## single Cd atom on suspended single-layer 1H-WS₂ with one V_S in the top face
HSE06+rVV10 on r²SCAN+rVV10 geometries results
remark: the same calculation in r2SCAN+rVV10 missed its lab check
binding energy at the most stable site, relative to the free atom (positive = bound): 0.40 eV
transition-state energy for penetration relative to the free atom: 6.36 eV
energy at the most stable site relative to an adatom on the pristine sheet: -0.17 eV
energy relative to an adatom on the pristine sheet at the transition state for passing through: 6.58 eV

## surface dissociation of adsorbed O₂ to 2 adsorbed O atoms on the aluminum-terminated (110) facet of Al₃Ta
harmonic transition-state theory on r²SCAN+rVV10//rev-vdW-DF2 results
remark: the same calculation in rev-vdW-DF2 missed its lab check on barriers; it probably has a faster way to split; no saddle, as the path falls straight to the products; a reactant or product has no intact minimum
log₁₀(k_−1/s⁻¹), reverse step, per site with θ = 1 for each reacting adsorbate, T = 300 °C: -34.1

## Kr + Xe system (two neutral atoms in free space), lowest electronic state found, unrestricted calculation
scalar-relativistic r²SCAN results
total spin squared ⟨S²⟩ at an interatomic distance of 3.5 Å: 0.00
total spin squared ⟨S²⟩ at an interatomic distance of 3.75 Å: 0.00

## a 5-atom Sn cluster on Si(111), with one H on each top Si atom, unreacted with the surface
rev-vdW-DF2 results
remark: the same calculation in r2SCAN+rVV10 missed its lab check; rests on an intact structure that is metastable against reacting with the surface
energy of the heaped or upright form less the flat-lying form: -0.97 eV

## the reaction CoCp2(g) + 5 H2(g) → Co(s) + 2 CH3CHCH2(g) + 2 C2H4(g)
RPBE//rev-vdW-DF2 results
remark: this method missed its lab check, putting depositions too far uphill
ΔE_elec of reaction: -2.65 eV
Gibbs free energy change at 200 °C for gaseous reactants and products each at 1 bar: -1.31 eV
Gibbs free energy change at 300 °C for gaseous reactants and products each at 1 bar: -1.20 eV
Gibbs free energy change at 400 °C for gaseous reactants and products each at 1 bar: -1.07 eV

## free-standing HfO₂ slab (parent phase: monoclinic P21/c, orientation: (001), cation layers: 6), per face and per 26 Å² cell: 1 O exchanged, each for 2 Cl
r²SCAN+rVV10 results
remark: not checked against measurements
out-of-plane distance between metal-ion layers 1 and 2, numbered from each free surface and averaged over the two: 2.375 Å
out-of-plane distance between metal-ion layers 2 and 3, numbered from each free surface and averaged over the two: 2.522 Å
out-of-plane distance between metal-ion layers 3 and 4, numbered from each free surface and averaged over the two: 2.542 Å

## (101) surface of anatase TiO₂, initially clean, following adsorption of 2.6 HBr nm⁻², removal of one surface atom as H2O(g), simulation cell with a 1.16 nm² cross-section parallel to the surface
HSE06//r²SCAN+rVV10 results
remark: not checked against measurements; an upper bound
removal energy at the easiest site found, with any ligands taken from the surface: 1.20 eV

## Ne + S system (two neutral atoms in free space), lowest-energy electronic solution found, head-on encounter, energy as ECM
scalar-relativistic LDA results
remark: not checked against measurements
turning-point distance for a collision energy of 1 eV: 1.950 Å
turning-point distance for a collision energy of 3 eV: 1.552 Å
turning-point distance for a collision energy of 10 eV: 1.245 Å
turning-point distance for a collision energy of 30 eV: 1.006 Å
turning-point distance for a collision energy of 100 eV: 0.771 Å
turning-point distance for a collision energy of 300 eV: 0.575 Å